Calculated properties

The etch step (*CH2)2(*O)SiF + H(g) → (*CH2)(*O)SiHF + *CH2• (H• breaking the Si-C back bond, from the Si side; CH2 in place of two of the site's O neighbours) on hydroxylated α-cristobalite SiO2(101) with 4.9 single silanols per nm² (simulation cell with a 1.63 nm² cross-section parallel to the surface) was studied in r²SCAN+rVV10 (remark: not checked against measurements), where its adsorption energy before reaction (negative if bound) equals -0.10 eV.